With r2SCAN+rVV10, we obtain for pyrochlore lead pyrotantalate [Fd-3m] a calculated density of 9.66 g/cm^3, an energy above the lowest-energy combination of other phases of 64 meV per atom and a cohesive energy per atom of 6.39 eV per atom.
Calculations on GeSiS3 [P1] with r2SCAN+rVV10 yield a magnetization M of 0.00 μ_B/atom.
Calculations on AcSiSe3 [P2_1/c] with hybrid DFT (HSE06) yield a calculated smallest direct gap of 3.41 eV and a calculated electronic band gap E_g with SOC included of 3.21 eV.
Calculations on Zr9N10 (0001) [P6_3/mmc] with DFT (r2SCAN) yield a surface energy per unit area of 0.39 J/m2.
Calculations on RbNiIO6 [P312] with r2SCAN+U yield a calculated smallest direct gap of 2.00 eV.
Calculations on the (0001) surface of Hf9C6As4 [P-3m1] with DFT (PBEsol) yield an electron work function of 5.55 eV.
Calculations on ordered Sn0.75Ge0.25Te [R3m] with the study of doping limits (r2SCAN+rVV10, against HSE06's band edges) yield a Fermi-level limit for hole doping, measured upward from the top of the valence band of -0.56 eV.
With DFT (r2SCAN), we obtain for GaAl2C [P63/mmc] a shear modulus μ of 57 GPa and a Young modulus of 147 GPa.